Simulation summary

| Crystal | Case | Theory | Remark | Result |
|---|---|---|---|---|
| CH2C(O)CHCCH adsorbed on Al-terminated NiAl(100) | - | rev-vdW-DF2 | - | shortest adsorbate-to-substrate C–Al bond distance 2.03 Å; shortest adsorbate-to-substrate O–Al bond distance 1.88 Å; longest C–C bond in the adsorbed species 1.45 Å; C-O bond length of the adsorbed species 1.34 Å |
| CHCN on the (101) face of Al/Cu-terminated θ-CuAl₂ | - | rev-vdW-DF2 | - | shortest adsorbate-to-substrate C–Al bond distance 2.02 Å; shortest adsorbate-to-substrate C–Cu bond distance 2.10 Å; shortest adsorbate-to-substrate N–Al bond distance 1.91 Å; C-H bond length of the adsorbed species 1.09 Å; adsorbate C–C bond length 1.36 Å; C-N bond length of the adsorbed species 1.20 Å |
| CHCHCHCHC on η2-CuAl(001), Al/Cu termination, axes chosen so that b < c < a | - | rev-vdW-DF2 | - | shortest adsorbate-to-substrate C–Al bond distance 1.94 Å; shortest adsorbate-to-substrate C–Cu bond distance 2.16 Å; longest C–C bond in the adsorbed species 1.45 Å; maximum C-H bond length within the adsorbate 1.10 Å |
| cyclo-[C(CHC)CCHCHCH] on Al-terminated Ni₂Al₃(101̄1) | - | rev-vdW-DF2 | - | shortest adsorbate-to-substrate C–Al bond distance 1.97 Å; longest C–C bond in the adsorbed species 1.46 Å |
| CH₃ on C₂H₅-covered, Al-terminated Al₃Ta(110) (C₂H₅ coverage 2.9 nm⁻²) | A = 1.4 nm² | rev-vdW-DF2 | - | shortest adsorbate-to-substrate C–Al bond distance 2.01 Å; C-H bond length of the adsorbed species 1.10 Å |
| adsorbed CH₃ on the Al-terminated (100) surface of RuAl at a preadsorbed Al coverage of 14.9 atoms nm⁻² | A = 1.07 nm² | rev-vdW-DF2 | the layer is metastable | shortest adsorbate-to-substrate C–Al bond distance 1.98 Å; C-H bond length of the adsorbed species 1.10 Å |
| adsorbed HCN on CoAl(110) (mixed Al/Co termination, Al precoverage 14.3 nm⁻²) | A = 0.91 nm² | rev-vdW-DF2 | - | shortest adsorbate-to-substrate C–Al bond distance 1.97 Å; shortest adsorbate-to-substrate N–Al bond distance 1.91 Å; C-H bond length of the adsorbed species 1.10 Å; C-N bond length of the adsorbed species 1.44 Å |